Computed values

At the HSE06 level, Nb substituting for Ta in TaVO5 (space group Pnma) (1 in 4) (remark: doubtful: it includes the strain energy of another functional's geometry) shows a substitutional energy of 0.6 eV.
According to HISS, trigonal Co1 Ru2 (space group P3̄m1, No. 164) has a calculated VBM–CBM gap of 0.0 eV.
According to r²SCAN, trigonal Pb1 Sr5 Te6 (space group P3̄1m, No. 162) has a calculated VBM–CBM gap of 2.4 eV.
At the r2SCAN+rVV10 level, orthorhombic SiP₂ (space group Pnma, No. 62) (remark: doubtful) shows a conduction-band effective mass of 0.34 mₑ.
At the GGA-PBEsol level, La substituting for Y (site 1 of 2) in Y6GaTe5 (space group C2/m) (1 in 18) shows a density of electronic states g(E) within roughly 0.4 eV on either side of the Fermi level of 0.425 states/eV per atom.
According to r²SCAN, a neutral Scᵢ center in orthorhombic Ni1 Sc1 Si3 (space group Cmmm, No. 65) (50 atoms/cell) has a density of electronic states g(E) within roughly 0.4 eV on either side of the Fermi level of 0.222 states/eV per atom.
According to PET-OMat-S (machine-learned potential), orthorhombic Fe3 Pd2 Pt1(110) (space group Pmmm, No. 47) (film thickness 4.3 Å) has a specific surface energy of 1.6 J m⁻².
At the rev-vdW-DF2 level, tetragonal Ag5 Pt1 (space group P4/mmm, No. 123) (remark: doubtful: it includes the strain energy of another functional's geometry) shows a formation energy from the elements of 0.0 eV atom⁻¹.
According to HSE06+D3(BJ), rhombohedral Ag2 Cl6 Te1 (space group R3̄, No. 148) has a calculated minimum direct band gap of 3.496 eV.
According to r²SCAN, monoclinic Al1 O3 V1(001) (space group P2₁/m, No. 11) (film thickness 14.0 Å) (remark: not the ground state) has a specific surface energy of 0.7 J m⁻².
According to r2SCAN+rVV10, GeSiO4 (space group I41md) has a calculated widest DOS gap near the Fermi level EF of 4.068 eV and a calculated HOMO-LUMO energy gap ΔEHL of 4.068 eV.
At the r2SCAN+D3(BJ)-ATM level, a Lu_Hf center in trigonal Hf1 S1 Te7 Zr3 (space group P3m1, No. 156) (1 out of 4) shows a substitutional energy of -0.7 eV.
According to HSE06, monoclinic Cd2 Hg2 Mg5 Se10 Zn1 (space group Pm, No. 6) has an onset energy of strong light absorption (abs. coeff. 10/μm) of 3.181 eV, a reflectance R at λ = 589 nm of 22.32 %, an optical constant n at 589 nm of 2.763, an optical constant n at 193 nm of 2.555 and an imaginary refractive index (193 nm) of 1.879.
At the rMS-RPBEl level, a neutral Caᵢ center in hexagonal Ca1 La1 Pt4 Sn2 (space group P6̄m2, No. 187) (32 atoms/cell) shows a density of electronic states g(E) within roughly 0.4 eV on either side of the Fermi level of 0.434 states/eV per atom.
According to MACE-MPA-0 (machine-learned potential), tetragonal Co1 Fe2 Mn1 Pt2 (space group P4mm, No. 99) has a bulk modulus K of 154 GPa.
At the r²SCAN level, trigonal Ba1 Ca1 Li2 P2(112̄0) (space group P3̄m1, No. 164) (film thickness 8.8 Å) shows a calculated minimum direct band gap of 1.440 eV.
At the HSE06 level, trigonal C3 Nb4 V2(101̄0) (space group P31m, No. 157) (film thickness 9.1 Å) shows a calculated VBM–CBM gap of 0.0 eV.
According to LDA, a C_Si center in rhombohedral Ge5 Si1 (space group R32, No. 155) (1 out of 8) (remark: doubtful: it includes the strain energy of another functional's geometry) has a substitutional energy of 2.0 eV.
According to r²SCAN, orthorhombic Pt1 Te5 (space group Cmmm, No. 65) has a formation energy from the elements of -0.1 eV atom⁻¹.
At the HSE06 level, Hf substituting for Nb (next to 1 C and 5 N) in ZrNbCN (space group P4mm) (25% Hf) shows a density of electronic states g(E) within roughly 0.4 eV on either side of the Fermi level of 0.268 states/eV per atom.
At the MACE-MPA-0 (machine-learned potential) level, Y5Ga2Ge2 (space group Cm) shows a formation energy from the elements of -0.7 eV atom⁻¹.
At the LDA level, the (010) surface of Ag2CrGaF8 (space group Cmmm) (11.4 Å film) shows a largest single-site spin moment (m_max) of 2.973 Bohr magnetons.
At the LDA level, a Ta_Mo center (next to 3 S and 3 Se) in trigonal Mo2 S3 Se3 W1 (space group P3m1, No. 156) (1 out of 8) (remark: doubtful: it includes the strain energy of another functional's geometry) shows a substitutional energy of -0.4 eV.
At the HSE06 level, V7Co6 (space group R-3m) shows a calculated VBM–CBM gap of 0.0 eV.